Q: What does DFT (r2SCAN) give for the (100) surface of MoNi4 in I4/m (11.3 Å film)?
A: The mean nearest-neighbour (NN) spacing is 2.446 Å, the slab thickness between the outermost nuclei is 10.44 Å and the shortest interatomic contact is 2.386 Å.

Task: estimate the DFT (r2SCAN) result for WYO4(010) in C2/c (slab thickness = 5.5 Å).
Answer: mean nearest-neighbour (NN) spacing 1.933 Å and slab thickness between the outermost nuclei 4.513 Å

Q: What does DFT (r2SCAN) give for Mo5W7(100) in C2/m (slab thickness = 6.7 Å)?
A: The mean nearest-neighbour (NN) spacing is 2.673 Å, the slab thickness between the outermost nuclei is 4.346 Å and the shortest interatomic contact is 2.668 Å.

Q: What does DFT-PBEsol give for the (11-20) surface of CoPdNi2 in P-6m2 (3.8 Å film)?
A: The mean nearest-neighbour (NN) spacing is 2.342 Å, the slab thickness between the outermost nuclei is 2.772 Å and the shortest interatomic contact is 2.160 Å.

Task: estimate the DFT (r2SCAN) result for Ru6Nb2TaTi3(10-10) in P-3m1 (slab thickness = 3.8 Å).
Answer: mean nearest-neighbour (NN) spacing 2.421 Å, slab thickness between the outermost nuclei 2.322 Å and shortest interatomic contact 2.305 Å

Q: What does hybrid DFT (HSE06) give for ordered Ga0.2Al0.8As0.2Sb0.8(100) in Imm2 (slab thickness = 8.6 Å)?
A: The mean nearest-neighbour (NN) spacing is 2.571 Å, the slab thickness between the outermost nuclei is 7.104 Å and the shortest interatomic contact is 2.427 Å.

Q: What does DFT (r2SCAN) give for the (11-20) surface of CoPd in P-6m2 (5.3 Å film)?
A: The mean nearest-neighbour (NN) spacing is 2.432 Å, the slab thickness between the outermost nuclei is 4.172 Å and the shortest interatomic contact is 2.333 Å.

Q: What does DFT (r2SCAN) give for Ni2Zr5(001) in C2/c (slab thickness = 9.3 Å)?
A: The mean nearest-neighbour (NN) spacing is 2.506 Å, the slab thickness between the outermost nuclei is 8.260 Å and the shortest interatomic contact is 2.421 Å.

Q: What does DFT (r2SCAN) give for CuPt3(11-20) in R-3m (slab thickness = 6.8 Å)?
A: The mean nearest-neighbour (NN) spacing is 2.564 Å, the slab thickness between the outermost nuclei is 5.215 Å and the shortest interatomic contact is 2.511 Å.

Q: What does DFT (r2SCAN) give for Ga2Rh2Sr(100) in P4/nmm (slab thickness = 4.3 Å)?
A: The mean nearest-neighbour (NN) spacing is 2.527 Å, the slab thickness between the outermost nuclei is 2.759 Å and the shortest interatomic contact is 2.366 Å.

Q: What does DFT (r2SCAN) give for NbTa2AsP2(010) in Amm2 (slab thickness = 5.0 Å)?
A: The mean nearest-neighbour (NN) spacing is 2.517 Å, the slab thickness between the outermost nuclei is 3.953 Å and the shortest interatomic contact is 2.462 Å.

Task: estimate the hybrid DFT (HSE06) result for HgCdMgS3(010) in Imm2 (slab thickness = 4.1 Å).
Answer: mean nearest-neighbour (NN) spacing 2.419 Å, slab thickness between the outermost nuclei 2.664 Å and shortest interatomic contact 2.376 Å